| compound | case | theory | remark | ⁶⁹Ga A-tensor eigenvalue of least magnitude [MHz] | gallium-69 hyperfine parameter along the principal axis of second-strongest coupling [MHz] | largest-magnitude principal value of the ⁶⁹Ga hyperfine tensor [MHz] |
|---|---|---|---|---|---|---|
| beta-Ga2O3 | O self-interstitial, charge -1, spin 1/2, about Ci symmetry, nucleus: Ga with 4 O at 1.83 to 1.91 Å, 4.58 Å from the atom with the most spin, mean of 2 alike | HSE06 | this charge is never the stable one; the isotropic part lacks core polarization | -5.16 | -6.33 | -6.40 |
| GaN | complex of a Ga vacancy and Ga-site Si, charge -1, spin 1/2, about C1 symmetry, nucleus: Ga with 4 N at 1.92 to 1.96 Å, 1.92 Å from the atom with the most spin, the higher in isotropic coupling's size of 2 such | HSE06 | the isotropic part lacks core polarization | -99.9 | -103 | -104 |